1. IrCu (R-3m), (0001) surface, slab: large: r²SCAN r²SCAN adsorption energy of N -0.60 eV, r²SCAN adsorption energy of O 0.26 eV, r²SCAN adsorption energy difference ΔE_N* − ΔE_O* -0.85 eV
2. (0001) Ru3B2 surface (P63/mmc), slab: large: r²SCAN r²SCAN adsorption energy of N -0.86 eV, r²SCAN adsorption energy of O -0.33 eV, r²SCAN adsorption energy difference ΔE_N* − ΔE_O* -0.52 eV
3. (001) CrMn5RhIr5Pd surface (I4mm), slab: large: r²SCAN r²SCAN adsorption energy of N -1.16 eV, r²SCAN adsorption energy of O 0.23 eV, r²SCAN adsorption energy difference ΔE_N* − ΔE_O* -1.39 eV
4. (001) Co5ZnGa4 surface (P4/mmm), slab: large: r²SCAN r²SCAN adsorption energy of N -0.30 eV, r²SCAN adsorption energy of O -0.11 eV, r²SCAN adsorption energy difference ΔE_N* − ΔE_O* -0.19 eV
5. (0001) Mo2Ir2N surface (P63/mmc), slab: large: r²SCAN r²SCAN adsorption energy of N 0.09 eV, r²SCAN adsorption energy of O 1.08 eV, r²SCAN adsorption energy difference ΔE_N* − ΔE_O* -0.99 eV
6. Co4Rh5Zn (P4/mmm), (001) surface, slab: large: r²SCAN r²SCAN adsorption energy of N -0.23 eV, r²SCAN adsorption energy of O 0.49 eV, r²SCAN adsorption energy difference ΔE_N* − ΔE_O* -0.72 eV
7. OsIr (R-3m), slab: large: r²SCAN (remark: −0.90 eV on another face) r²SCAN adsorption energy of N -1.29 eV
8. IrPt (P4/nmm), (001) surface, slab: large: r²SCAN r²SCAN adsorption energy of N 1.08 eV, r²SCAN adsorption energy of O 1.56 eV, r²SCAN adsorption energy difference ΔE_N* − ΔE_O* -0.48 eV